RbAgCd3Te4 (Cm) by r²SCAN+rVV10 => magnetization M 0.00 μB per atom
LaZn2As2 (P-3m1) by DFT-PBEsol => bulk resistivity at room temperature 44.2 μΩ cm
Cs2PdCl6 (Fm-3m) by r²SCAN+rVV10 => electron DOS mass 1.82 m_0, lightest principal electron mass 0.93 m_0, electron effective mass in the heaviest direction 0.93 m_0, interband spacing to the next-higher band at the electron band edge 0.75 eV, density of states effective mass of holes mdh 9.08 m_0, mh* along the lightest direction 2.60 m_0
lithium magnesium cadmium phosphide LiMgCd₃P₃ (Cm, No. 8) by DFT-r2SCAN => cell volume per atom 21.4 Å³ per atom